- amorphous ZnSnO3, reaction Sn-O + H2 → Sn-H + H-O of one molecule with one Sn-O bond, at one 2 Å bond picked as typical, with the attacked Sn bonded to 5 O, and the leaving O to 2 Sn and 1 Zn at angles of 126° and 132° to the bond: r2SCAN+rVV10 (remark: not checked against measurements; a learned potential made the glass; the search is unsure in glasses with a metal) initial-state energy (molecule next to the bond) referenced to the free gas and the bare glass 0.36 eV
- HfAl₂O₅ (amorphous), reaction Hf-O + H2 → Hf-H + H-O of one molecule with one Hf-O bond, one typical site: 2.11 Å bond, attacked Hf with 8 O neighbors, leaving O with 2 Al and 1 Hf neighbors, angles to the bond 106° and 113°: PBE0-D3(BJ) on r2SCAN+rVV10 geometries (remark: not checked against measurements; a learned potential made the glass; other bonds change too; the search is unsure in glasses with a metal) initial-state energy (molecule next to the bond) referenced to the free gas and the bare glass 1.22 eV
- amorphous silicon nitride with excess silicon and 13 at.% incorporated H (SiN:H, simulated as Si₅₂N₅₆H₁₆), reaction Si-N + HBr → Si-Br + H-N of one molecule with one Si-N bond, a single 1.75 Å bond taken as typical, Si under attack has 1 Si–H and 3 Si–N bonds, leaving N bridges 3 Si with angles of 108° and 133° to the attacked bond: PBE0-D3(BJ) on r2SCAN+rVV10 geometries (remark: not checked against measurements; the glass is a bond-switching model) initial-state energy (molecule next to the bond) referenced to the free gas and the bare glass 1.43 eV
- Ta₂O₅ (amorphous), reaction Ta-O + CH3OH → Ta-OCH3 + H-O of one molecule with one Ta-O bond, representative scissile bond of 2.03 Å, attacked Ta center 6-fold coordinated by O, departing O 3-fold by Ta, angled 130° and 135° from that bond: PBE0-D3(BJ) on r2SCAN+rVV10 geometries (remark: not checked against measurements; a learned potential made the glass; other bonds change too; the search is unsure in glasses with a metal) initial-state energy (molecule next to the bond) referenced to the free gas and the bare glass 0.37 eV
- amorphous TiSi2O6, reaction Si-O + H2O → Si-OH + H-O of one molecule with one Si-O bond, at one 1.61 Å bond picked as typical, with the attacked Si bonded to 4 O, and the leaving O to 1 Si and 1 Ti at an angle of 139° to the bond: rev-vdW-DF2 on r2SCAN+rVV10 geometries (remark: not checked against measurements; a learned potential made the glass; other bonds change too; the search is unsure in glasses with a metal; counted from a lower form of the glass) initial-state energy (molecule next to the bond) referenced to the free gas and the bare glass -0.47 eV
- amorphous SiOₓ with x = 1.5 (modelled as Si44O66), reaction Si-O + NH3 → Si-NH2 + H-O of one molecule with one Si-O bond, at one 1.64 Å bond picked for a low transition state, with the attacked Si bonded to 3 O and 1 Si, and the leaving O to 2 Si at an angle of 141° to the bond: rev-vdW-DF2 on r2SCAN+rVV10 geometries (remark: not checked against measurements; the glass is a bond-switching model) initial-state energy (molecule next to the bond) referenced to the free gas and the bare glass -0.49 eV
- InGaZnO₄ (amorphous), reaction In-O + NH3 → In-NH2 + H-O of one molecule with one In-O bond, one scissile bond of 2.09 Å picked for a low-energy TS, attacked In centre bearing 5 O, departing O bearing 1 Zn and 2 In at 93° and 132° to the scissile bond: r2SCAN+rVV10 (remark: not checked against measurements; a learned potential made the glass; other bonds change too; the search is unsure in glasses with a metal; includes a lasting rearrangement of the glass) initial-state energy (molecule next to the bond) referenced to the free gas and the bare glass -0.02 eV
- amorphous TeO2, reaction Te-O + NH3 → Te-NH2 + H-O of one molecule with one Te-O bond, at one 2.03 Å bond picked as typical, with the attacked Te bonded to 4 O, and the leaving O to 2 Te at an angle of 123° to the bond: rev-vdW-DF2 on r2SCAN+rVV10 geometries (remark: not checked against measurements; a learned potential made the glass; other bonds change too) initial-state energy (molecule next to the bond) referenced to the free gas and the bare glass -0.21 eV
- amorphous Si₄₆N₃₂C₂₆H₂₈ (SiCN:H, [H] = 21 at.%), reaction Si-H + HCl → Si-Cl + H2 of one molecule with one Si-H bond, single representative bond, r = 1.5 Å, attacked Si: r(Si-H) = 1.50 Å, r(Si-C) = 1.78/1.82/1.97 Å, leaving H: bound to 1 Si: r2SCAN on r2SCAN+rVV10 geometries (remark: not checked against measurements; the glass is a bond-switching model; this glass's gap and easiest reactions may be those of defects) initial-state energy (molecule next to the bond) referenced to the free gas and the bare glass -0.23 eV
- As₂Se₃ (amorphous), reaction As-As + HF → As-F + H-As of one molecule with one As-As bond, typical single bond, r = 2.51 Å, attacked As (2 Se, 1 As), leaving As (2 Se, 1 As, at 94° and 101° to the bond): r2SCAN on r2SCAN+rVV10 geometries (remark: not checked against measurements; a learned potential made the glass) initial-state energy (molecule next to the bond) referenced to the free gas and the bare glass -0.15 eV
- La₂O₃ (amorphous), reaction La-O + NH3 → La-NH2 + H-O of one molecule with one La-O bond, attack at the La of one LaO7 unit, on a typical 2.46 Å bond whose leaving O is shared by 4 La at 104°, 106° and 135° to it: rev-vdW-DF2 on r2SCAN+rVV10 geometries (remark: not checked against measurements; a learned potential made the glass; other bonds change too; the search is unsure in glasses with a metal; includes a lasting rearrangement of the glass) initial-state energy (molecule next to the bond) referenced to the free gas and the bare glass -0.30 eV
- Zn₂SiO₄ (amorphous), reaction Si-O + NH3 → Si-NH2 + H-O of one molecule with one Si-O bond, one reaction site chosen for a low transition state: 1.6 Å bond, attacked Si 4-fold coordinated by O, leaving O linked to 1 Si and 1 Zn at 109° from the bond: rev-vdW-DF2 on r2SCAN+rVV10 geometries (remark: not checked against measurements; a learned potential made the glass; other bonds change too; the search is unsure in glasses with a metal; includes a lasting rearrangement of the glass) initial-state energy (molecule next to the bond) referenced to the free gas and the bare glass -0.60 eV
- GeSe (amorphous), reaction Ge-Se + H2O → Ge-OH + H-Se of one molecule with one Ge-Se bond, one bond selected for low E_TS, r = 2.52 Å, CN(attacked Ge) = 3 Se, CN(leaving Se) = 2 Ge, θ(Ge–Se–Ge) = 89°: r2SCAN+rVV10 (remark: not checked against measurements; a learned potential made the glass) initial-state energy (molecule next to the bond) referenced to the free gas and the bare glass -0.39 eV
- MgSiO₃ (amorphous), reaction Si-O + H2 → Si-H + H-O of one molecule with one Si-O bond, single typical site, bond length 1.63 Å, target Si coordination: 4 O, leaving O coordination: 1 Si and 2 Mg, angles to the bond at O: 117°, 125°: r2SCAN on r2SCAN+rVV10 geometries (remark: not checked against measurements; a learned potential made the glass; the search is unsure in glasses with a metal) initial-state energy (molecule next to the bond) referenced to the free gas and the bare glass 0.48 eV
- amorphous SiBCN network in which 8% of the atoms are hydrogen (simulation cell Si₂₈B₂₄N₅₄C₈H₁₀), reaction B-N + CH3OH → B-OCH3 + H-N of one molecule with one B-N bond, reaction at one typical bond 1.51 Å long, with 2 N and 1 C around the attacked boron and 1 B and 2 Si around the outgoing nitrogen, whose remaining bonds lie 124° and 140° from the reacting bond: PBE0-D3(BJ) on r2SCAN+rVV10 geometries (remark: not checked against measurements; the glass is a bond-switching model; this glass's gap and easiest reactions may be those of defects) initial-state energy (molecule next to the bond) referenced to the free gas and the bare glass -0.64 eV
- borophosphosilicate glass with a 3:2:14 molar ratio of boron to phosphorus to silicon (model composition Si₂₈B₆P₄O₇₅), reaction Si-O + HBr → Si-Br + H-O of one molecule with one Si-O bond, attack on Si bonded to 4 O, cleaving one typical 1.62 Å bond to O that bridges 2 Si at 142°: rev-vdW-DF2 on r2SCAN+rVV10 geometries (remark: not checked against measurements; the glass is a bond-switching model) initial-state energy (molecule next to the bond) referenced to the free gas and the bare glass -0.44 eV
- SiO₂ (amorphous, low density), reaction Si-O + HCl → Si-Cl + H-O of one molecule with one Si-O bond, attack on Si bonded to 4 O, cleaving one typical 1.62 Å bond to O that bridges 2 Si at 129°: r2SCAN+rVV10 (remark: not checked against measurements; the glass is a bond-switching model) initial-state energy (molecule next to the bond) referenced to the free gas and the bare glass -0.29 eV
- low-k organosilicate glass (SiCOH) with a 1:1 CH3:Si ratio (Si₂₂C₂₂O₃₃H₆₆ supercell), reaction Si-CH3 + HBr → Si-Br + CH4 of one molecule with one Si-CH3 bond, one bond chosen for a low TS, 1.84 Å long, coordination 3 O + 1 C at the attacked Si and 3 H + 1 Si at the leaving C, angles to the bond at that C 111°, 111°, 112°: r2SCAN on r2SCAN+rVV10 geometries (remark: not checked against measurements; the glass is a bond-switching model) initial-state energy (molecule next to the bond) referenced to the free gas and the bare glass -0.23 eV
- Ga₂O₃ (amorphous), reaction Ga-O + H2 → Ga-H + H-O of one molecule with one Ga-O bond, at one 1.78 Å bond selected for low transition-state and product energies, attacked Ga coordinated by 4 O, leaving O by 2 Ga, Ga–O–Ga angle 140°: r2SCAN+rVV10 (remark: not checked against measurements; a learned potential made the glass; the search is unsure in glasses with a metal) initial-state energy (molecule next to the bond) referenced to the free gas and the bare glass 0.22 eV
- amorphous GeS2, reaction S-S + H2O → S-OH + H-S of one molecule with one S-S bond, at one 2.06 Å bond picked as typical, with the attacked S bonded to 1 S and 1 Ge, and the leaving S to 1 S and 1 Ge at an angle of 102° to the bond: r2SCAN+rVV10 (remark: not checked against measurements; a learned potential made the glass) initial-state energy (molecule next to the bond) referenced to the free gas and the bare glass -0.35 eV
- amorphous SiC:H dielectric whose H atomic fraction is 42% (represented by Si₄₀C₄₄H₆₀), reaction Si-H + CH3OH → Si-OCH3 + H2 of one molecule with one Si-H bond, one representative 1.49 Å bond, attacked Si coordinated by 1 H and 3 C, leaving H by 1 Si: PBE0-D3(BJ) on r2SCAN+rVV10 geometries (remark: not checked against measurements; the glass is a bond-switching model) initial-state energy (molecule next to the bond) referenced to the free gas and the bare glass 0.56 eV
- amorphous CaMgSi2O6, reaction Si-O + HF → Si-F + H-O of one molecule with one Si-O bond, at one 1.67 Å bond picked as typical, with the attacked Si bonded to 4 O, and the leaving O to 2 Si and 1 Ca at angles of 88° and 111° to the bond: rev-vdW-DF2 on r2SCAN+rVV10 geometries (remark: not checked against measurements; a learned potential made the glass; other bonds change too; the search is unsure in glasses with a metal) initial-state energy (molecule next to the bond) referenced to the free gas and the bare glass -0.51 eV